Task: estimate the r2SCAN meta-GGA result for a Zn atom (neighbours O at 1.86, 2.07 and 2.10 Å; H at 1.59 Å; nearest metal Ga at 2.72 Å; 1.59 Å from the defect) at interstitial H (charge -1; as H on metal; nearest metals Zn at 1.6 Å, Zn at 1.7 Å, Ga at 2.5 Å, Ga at 2.8 Å and In at 3.5 Å) in amorphous InGaZnO4 (remark: such values missed their lab check; a learned potential made the glass; usually not the lowest form at this charge; includes a lasting rearrangement of the glass).
Answer: nuclear quadrupole coupling constant C_Q of ⁶⁷Zn -31.6 MHz and asymmetry parameter of the nuclear quadrupole interaction 0.84

Task: estimate the binary-encounter-Bethe (BEB) theory on Hartree-Fock orbitals with an ωB97M-V threshold result for gaseous thd (name: the neutral radical of the 2,2,6,6-tetramethyl-3,5-heptanedionato ligand) (remark: not checked against measurements).
Answer: total electron ionization cross section at 10 eV 0.0376 Å², total electron ionization cross section at 12 eV 0.212 Å², total electron ionization cross section at 15 eV 1.70 Å², total electron ionization cross section at 20 eV 7.18 Å², total electron ionization cross section at 30 eV 16.4 Å² and total electron ionization cross section at 50 eV 25.0 Å²